Calculated properties

DFT (r2SCAN) run on CaPdPtGe2 (space group P4/nmm), (001) surface, ending in Ge over 2 Pd and, on the other side, ending in Ca over Pt finished: avg. surface energy γ_s = 1.12 J m-2, azimuthally averaged mean surface stress (tensile > 0) = -0.4 N/m
DFT (r2SCAN) run on CHf2Tl MAX phase, (10-11) surface, top layer Hf, then C and, on the other side, top layer Tl, then Hf and C finished: avg. surface energy γ_s = 1.99 J m-2, azimuthally averaged mean surface stress (tensile > 0) = 2.0 N/m
DFT (r2SCAN) run on Ba2Mg17 (space group R-3m), (01-12) surface, top layer 2 Mg, then Ba and, on the other side, top layer Ba, then Mg finished: avg. surface energy γ_s = 0.76 J m-2, azimuthally averaged mean surface stress (tensile > 0) = 0.1 N/m
DFT (r2SCAN) run on GaAl7N8 (space group Cm), (021) surface, ending in Al4N4 over GaAl3N4 and, on the other side, ending in GaAl3N4 over Al4N4 finished: avg. surface energy γ_s = 2.34 J m-2, filled surface-state position with respect to the VB maximum = 0.44 eV, surface LUMO depth below the bulk conduction band minimum = 1.03 eV, azimuthally averaged mean surface stress (tensile > 0) = -1.8 N/m
r2SCAN+rVV10 run on PdSb2Sr (space group Cmcm), (010) surface, top layer Sb, then Sr finished: avg. surface energy γ_s = 0.85 J m-2, azimuthally averaged mean surface stress (tensile > 0) = 1.0 N/m
DFT (r2SCAN) run on Cu4GdIn (space group F-43m), (111) surface, top layer Gd, then Cu and, on the other side, top layer 3 Cu, then In finished: avg. surface energy γ_s = 1.53 J m-2, azimuthally averaged mean surface stress (tensile > 0) = 1.4 N/m
DFT (r2SCAN) run on Sr2Zn4AlSi3 (space group P-4m2), (001) surface, ending in half a plane of Sr over Si and, on the other side, ending in half a plane of Sr over Zn finished: avg. surface energy γ_s = 1.30 J m-2, azimuthally averaged mean surface stress (tensile > 0) = 1.2 N/m
DFT (r2SCAN) run on stannite-type CoCu2Se4Sn, (110) surface, top layer Se, then 2 Cu and, on the other side, top layer CoSnSe2, then Se finished: avg. surface energy γ_s = 0.52 J m-2, azimuthally averaged mean surface stress (tensile > 0) = 0.4 N/m
DFT (r2SCAN) run on Ba3CaIr2O9 (space group P-3m1), (0001) surface, top layer Ca, then Ba and, on the other side, top layer Ba, then 3 O finished: avg. surface energy γ_s = 1.29 J m-2, azimuthally averaged mean surface stress (tensile > 0) = 0.6 N/m
DFT (r2SCAN) run on C3Hf2Zr2 (space group C2/m), (100) surface, top layer HfZr, then 2 C and, on the other side, top layer C, then HfZr finished: avg. surface energy γ_s = 3.04 J m-2, azimuthally averaged mean surface stress (tensile > 0) = -0.3 N/m
DFT (r2SCAN) run on Heusler GeMnRh2, (111) surface, top layer Rh, then Ge and, on the other side, top layer Mn, then Rh finished: avg. surface energy γ_s = 1.86 J m-2, azimuthally averaged mean surface stress (tensile > 0) = 3.2 N/m
DFT (r2SCAN) run on AlC3Zr4 (space group P6_3/mmc), (0001) surface, top layer Al, then Zr and, on the other side, top layer Zr, then C finished: avg. surface energy γ_s = 1.93 J m-2, azimuthally averaged mean surface stress (tensile > 0) = 1.7 N/m